Computed values

We ran LDA on zirconium titanium silicide (ZrTi3Si8) (No. 21) ((001) biaxial strain, ε = +1.5%) and found that its average volume per atom is 14.5 Å3/atom. We ran LDA on SrZrN2 (R-3m) (-2.4% biaxial strain in the (0001) plane) and found that its average volume per atom is 13.4 Å3/atom. We ran SevenNet-0 (machine-learned potential) on molybdenum vanadium nitride (MoV4N5) (No. 166) (8 GPa) (remark: doubtful: it relaxed to a cell whose proportions differ from the given one's by over 8%) and found that its average volume per atom is 8.8 Å3/atom. When PbGe5 (C2/m) (+1.5% uniaxial strain along [100]) is calculated with GGA-PBEsol, the average volume per atom is 25.8 Å3/atom.